First-principles data

compound; space group; case; functional; remark; result
niobium palladium germanide NbPdGe; P-62m; neutral Ge antisite on the Pd site, 27-atom supercell; vdW-DF-C09; -; density of states within about 0.4 eV of the Fermi level 0.650 states/eV per atom
ordered Mg0.4Hg0.2Zn0.4Se; R3m; (11-20) surface plane, 8.3 Å thin film; DFT-HSE06; -; calculated smallest direct gap 2.526 eV
strontium platinum tin arsenide SrPt2SnAs; P21/m; (100) surface plane, 9.1 Å thin film; DFT-HSE06; doubtful: it includes the strain energy of another functional's geometry; surface energy 0.74 J/m2
Pt3Ag5; R-3m; Cu substituting for Ag (site 1 of 3), 1 in 20; DFT-HSE06; -; density of states within about 0.4 eV of the Fermi level 0.299 states/eV per atom
chromium titanium zirconium nitride CrTi2ZrN4; R3m; -; SevenNet-0 (machine-learned potential); -; "elastic constant C44 90.15 GPa; Poisson's ratio (Hill average) 0.355; longitudinal speed of sound in a polycrystal 7.690 km/s; transverse speed of sound in a polycrystal 3.641 km/s; elastic Debye temperature 562.7 K"
BaCaSb; P4/nmm; neutral Sb vacancy, 24-atom cell, from the pure elements; PET-OMat-S (machine-learned potential); -; formation energy 3.29 eV
C2 Hf3 N3 Ti2; Imm2; neutral C monovacancy (next to 2 Hf and 4 Ti), 50-atom cell, chemical potentials of the pure elements; SevenNet-0 (machine-learned potential); -; formation energy 1.72 eV
MgRuRhSi; F-43m; (110) surface, 12.6 Å film; AM05; -; work function 4.08 eV